Simulation summary

## Ba5P2O (space group Pnma, no. 62)
r2SCAN+rVV10 results
computed energy gap: 0.00 eV

## Nd2Cu(SO4)2(TeO3)2 (space group P-1, no. 2)
HSE06 results
remark: 4f levels left out
computed energy gap: 4.36 eV

## Pr2NiO4 (space group I4/mmm, no. 139)
HSE06 results
remark: 4f levels left out
computed energy gap: 2.39 eV

## Y4S3 (space group C2/m, no. 12)
r2SCAN results
computed energy gap: 0.00 eV

## K2Zn2AsP (space group P-6m2, no. 187)
HSE06 results
computed energy gap: 1.39 eV

## RaWO4 (space group I41/a, no. 88)
HSE06 results
computed energy gap: 6.43 eV

## CaLaPdSi3 (space group Fmmm, no. 69)
r2SCAN results
computed energy gap: 0.00 eV

## NiCo2PdTe6 (space group R3)
HSE06 results
computed energy gap: 0.00 eV

## La13Gd3O24 (space group P1, no. 1)
HSE06 results
computed energy gap: 5.05 eV

## BiNF3 (space group C2/c, no. 15)
r2SCAN results
computed energy gap: 5.65 eV

## CsLiDy2S4 (space group Cmcm)
r2SCAN+rVV10 results
remark: 4f levels left out
computed energy gap: 2.25 eV

## Cs2LiCl3 (space group C2/c, no. 15)
HSE06 results
computed energy gap: 6.46 eV